Formula & Space group & System & measured & Functional & Remark & Result \\
\hline
BaSO4 & I41/amd & - & BaSO4 (Pnma): formation enthalpy -1473.2 kJ/mol (298 K) & AM05 & doubtful: it includes the strain energy of another functional's geometry & formation energy -2.13 eV atom⁻¹ \\
Ga$_3$BP$_4$ & R3m & at 10 GPa & - & EV93 & - & theoretical VBM–CBM gap 1.00 eV \\
InGa$_3$S$_2$Se$_4$ & P1 & - & - & r2SCAN+SOC & doubtful: it includes the strain energy of another functional's geometry & ΔH$_{mix}$ relative to Ga$_2$SSe$_2$ (Imm2) and In$_2$SSe$_2$ (Imm2) 3.915 meV per atom \\
Sr$_3$Se$_2$Te & P$\bar{3}$m1 & - & - & PET-OMAD-S (machine-learned potential) & - & bulk modulus B$_0$ 41 GPa \\